Formula & Space group & Method & E$_f$ [eV per atom] \\
\hline
BaZnGa2Al & I-4m2 & DFT (LDA) & -0.4 \\